{"compound": "In3Pb2SbS8", "space_group": "No. 160", "method": "r2SCAN+rVV10", "nearest neighbours (Sb–S) [Å]": 2.46, "nearest neighbours (In–S) [Å]": 2.54, "nearest neighbours (Pb–S) [Å]": 2.69}
{"compound": "YPt6Zn", "space_group": "P4/mmm", "method": "r2SCAN", "unscreened plasma energy of free electrons [eV]": 4.65, "least unscreened plasma energy over polarisations [eV]": 4.22, "sunlight absorbed by an opaque piece [%]": 39, "daylight through a 10 nm film [%]": 15, "width of hyperbolic range [eV]": 0.00, "mean interband ε2 from 800 to 2500 nm": 38}